| Formula | Space group | Theory | Remark | Result |
|---|---|---|---|---|
| Al2Te5 | I4/m | HSE06 | - | elastic constant C44 15.52 GPa; Poisson's ratio (Hill average) 0.091; longitudinal speed of sound in a polycrystal 2.732 km/s; transverse speed of sound in a polycrystal 1.832 km/s; elastic Debye temperature 186.3 K |
| Ta2Nb3V2N7 | P3m1 | PET-OMAD-S (machine-learned potential) | - | elastic constant C44 194.8 GPa; Poisson's ratio (Hill average) 0.226 |
| Ti4Fe | I4/m | MACE-MPA-0 (machine-learned potential) | - | elastic constant C44 35.73 GPa; Poisson's ratio (Hill average) 0.376; longitudinal speed of sound in a polycrystal 5.781 km/s; transverse speed of sound in a polycrystal 2.575 km/s; elastic Debye temperature 348.6 K |
| HfTaGaC | P-3m1 | SevenNet-0 (machine-learned potential) | - | elastic constant C44 57.25 GPa; Poisson's ratio (Hill average) 0.322; longitudinal speed of sound in a polycrystal 4.188 km/s; transverse speed of sound in a polycrystal 2.147 km/s; elastic Debye temperature 287.0 K |
| BaLaPSe | R3m | HSE06 | - | elastic constant C44 38.59 GPa; Poisson's ratio (Hill average) 0.247; longitudinal speed of sound in a polycrystal 4.393 km/s; transverse speed of sound in a polycrystal 2.546 km/s; elastic Debye temperature 265.4 K |
| Ga2S2Se | I4_1md | r²SCAN | - | elastic constant C44 24.02 GPa; Poisson's ratio (Hill average) 0.216; longitudinal speed of sound in a polycrystal 4.048 km/s; transverse speed of sound in a polycrystal 2.436 km/s; elastic Debye temperature 274.5 K |
| MnNi2Al3 | P4/mmm | MACE-MPA-0 (machine-learned potential) | - | elastic constant C44 116.6 GPa; Poisson's ratio (Hill average) 0.300; longitudinal speed of sound in a polycrystal 6.091 km/s; transverse speed of sound in a polycrystal 3.256 km/s; elastic Debye temperature 468.3 K |
| Hf2TiS4Se2 | P-3m1 | MACE-MPA-0+D3(BJ) (machine-learned potential) | - | elastic constant C44 9.51 GPa; Poisson's ratio (Hill average) 0.257 |
| Rb2TeCl4I2 | I4/m | LDA | - | elastic constant C44 10.15 GPa; Poisson's ratio (Hill average) 0.345; longitudinal speed of sound in a polycrystal 2.916 km/s; transverse speed of sound in a polycrystal 1.419 km/s; elastic Debye temperature 151.9 K |
| Cu3HgCo4S8 | R-3m | PET-OMat-S (machine-learned potential) | - | elastic constant C44 12.59 GPa; highest zone-centre vibration of the computed cell 420.5 cm⁻¹; energy of mixing from HgCoS2 and CuCoS2 in the R-3m structure 8.680 meV/atom; Poisson's ratio (Hill average) 0.352; longitudinal speed of sound in a polycrystal 4.923 km/s; transverse speed of sound in a polycrystal 2.351 km/s |
| ScZrSi | P4/nmm | MACE-MPA-0 (machine-learned potential) | - | elastic constant C44 49.07 GPa; Poisson's ratio (Hill average) 0.280; longitudinal speed of sound in a polycrystal 5.840 km/s; transverse speed of sound in a polycrystal 3.227 km/s; elastic Debye temperature 395.1 K |
| In5P4Sb | I-4m2 | MACE-MPA-0 (machine-learned potential) | - | elastic constant C44 32.27 GPa; Poisson's ratio (Hill average) 0.324; Vickers hardness (empirical estimate) 3.651 GPa |
| Ba3Ca4 | I4/mmm | PET-MAD-S 1.6 (machine-learned potential) | doubtful: it relaxed to a cell whose proportions differ from the given one's by over 8% | elastic constant C44 13.38 GPa; Poisson's ratio (Hill average) 0.292 |
| BaPt2In | P6_3/mmc | MACE-MPA-0 (machine-learned potential) | - | elastic constant C44 16.73 GPa; Poisson's ratio (Hill average) 0.311; longitudinal speed of sound in a polycrystal 3.084 km/s; transverse speed of sound in a polycrystal 1.613 km/s; elastic Debye temperature 180.8 K |
| Na4InRh3Se8 | R-3m | PET-OMat-S (machine-learned potential) | - | elastic constant C44 18.16 GPa; highest zone-centre vibration of the computed cell 225.4 cm⁻¹; energy of mixing from NaRhSe2 and NaInSe2 in the R-3m structure 13.02 meV/atom; Poisson's ratio (Hill average) 0.283; longitudinal speed of sound in a polycrystal 3.914 km/s; transverse speed of sound in a polycrystal 2.154 km/s |
| Fe4Al3Si | P4/mmm | PET-OMat-S (machine-learned potential) | - | elastic constant C44 134.6 GPa; Poisson's ratio (Hill average) 0.268; longitudinal speed of sound in a polycrystal 7.189 km/s; transverse speed of sound in a polycrystal 4.050 km/s; elastic Debye temperature 594.5 K |
| RbLiRuF6 | P312 | SevenNet-0 (machine-learned potential) | - | elastic constant C44 11.75 GPa; Poisson's ratio (Hill average) 0.325; longitudinal speed of sound in a polycrystal 3.527 km/s; transverse speed of sound in a polycrystal 1.795 km/s; elastic Debye temperature 233.0 K |
| CrNi5Zn4 | P4/mmm | MACE-MPA-0 (machine-learned potential) | - | elastic constant C44 110.8 GPa; Poisson's ratio (Hill average) 0.305; longitudinal speed of sound in a polycrystal 5.388 km/s; transverse speed of sound in a polycrystal 2.856 km/s; elastic Debye temperature 415.6 K |
| LaMn2GeSi | I4mm | SevenNet-0 (machine-learned potential) | - | elastic constant C44 42.04 GPa; Poisson's ratio (Hill average) 0.335; longitudinal speed of sound in a polycrystal 4.638 km/s; transverse speed of sound in a polycrystal 2.309 km/s; elastic Debye temperature 296.1 K |
| La3AuGa2 | P4/mmm | PET-MAD-S 1.6 (machine-learned potential) | - | elastic constant C44 17.31 GPa; Poisson's ratio (Hill average) 0.396; longitudinal speed of sound in a polycrystal 3.005 km/s; transverse speed of sound in a polycrystal 1.248 km/s; elastic Debye temperature 140.7 K |
| MoAl4 | I4/m | SevenNet-0 (machine-learned potential) | doubtful: it relaxed to a cell whose proportions differ from the given one's by over 8% | elastic constant C44 10.42 GPa; Poisson's ratio (Hill average) 0.441; longitudinal speed of sound in a polycrystal 5.497 km/s; transverse speed of sound in a polycrystal 1.790 km/s; elastic Debye temperature 244.1 K |
| Zr2AuAg | P4/mmm | EAM (force field) | - | elastic constant C44 44.10 GPa; Poisson's ratio (Hill average) 0.403; longitudinal speed of sound in a polycrystal 4.033 km/s; transverse speed of sound in a polycrystal 1.627 km/s; elastic Debye temperature 199.5 K |
| CsMnBiCl6 | P312 | MACE-MPA-0 (machine-learned potential) | - | elastic constant C44 2.95 GPa; Poisson's ratio (Hill average) 0.331; longitudinal speed of sound in a polycrystal 2.291 km/s; transverse speed of sound in a polycrystal 1.152 km/s; elastic Debye temperature 115.4 K |
| SiGe4C3 | I-42m | PET-OMAD-S+D3(BJ) (machine-learned potential) | - | elastic constant C44 132.9 GPa; energy of mixing from Si5C3 and Ge5C3 in the I-42m structure 71.75 meV/atom; Poisson's ratio (Hill average) 0.208; Vickers hardness (empirical estimate) 15.91 GPa; longitudinal speed of sound in a polycrystal 7.293 km/s; transverse speed of sound in a polycrystal 4.430 km/s |
| LaIrPdGa2 | P4/nmm | PET-OMAD-S (machine-learned potential) | doubtful: it relaxed to a cell whose proportions differ from the given one's by over 8% | elastic constant C44 27.97 GPa; Poisson's ratio (Hill average) 0.462; longitudinal speed of sound in a polycrystal 3.540 km/s; transverse speed of sound in a polycrystal 0.941 km/s; elastic Debye temperature 120.2 K |
| CaPd2GaGe | P4/nmm | PET-OMAD-S (machine-learned potential) | - | elastic constant C44 28.85 GPa; Poisson's ratio (Hill average) 0.409; longitudinal speed of sound in a polycrystal 3.998 km/s; transverse speed of sound in a polycrystal 1.571 km/s; elastic Debye temperature 200.9 K |
| Ta2Mn3Si | P6_3/mmc | PET-OMat-S (machine-learned potential) | - | elastic constant C44 85.82 GPa; Poisson's ratio (Hill average) 0.313; longitudinal speed of sound in a polycrystal 5.210 km/s; transverse speed of sound in a polycrystal 2.720 km/s; elastic Debye temperature 383.4 K |
| Sr2AgZn | P4/mmm | SevenNet-l3i5 (machine-learned potential) | - | elastic constant C44 13.65 GPa; Poisson's ratio (Hill average) 0.246; longitudinal speed of sound in a polycrystal 2.992 km/s; transverse speed of sound in a polycrystal 1.737 km/s; elastic Debye temperature 183.0 K |
| Nb4Rh | R-3m | PET-OMat-S (machine-learned potential) | - | elastic constant C44 67.49 GPa; Poisson's ratio (Hill average) 0.352; longitudinal speed of sound in a polycrystal 5.453 km/s; transverse speed of sound in a polycrystal 2.604 km/s; elastic Debye temperature 336.4 K |
| RbAlPH | P63mc | PET-OMat-S (machine-learned potential) | - | elastic constant C44 20.76 GPa; Poisson's ratio (Hill average) 0.229; longitudinal speed of sound in a polycrystal 4.949 km/s; transverse speed of sound in a polycrystal 2.935 km/s; elastic Debye temperature 344.6 K |
| CdS | P42/mnm | PBEsol | - | elastic constant C44 13.12 GPa |
| La3MnGa3Ge2 | P-62m | MACE-MPA-0 (machine-learned potential) | not the ground state | elastic constant C44 48.66 GPa; Poisson's ratio (Hill average) 0.320; longitudinal speed of sound in a polycrystal 3.458 km/s; transverse speed of sound in a polycrystal 1.781 km/s; elastic Debye temperature 209.4 K |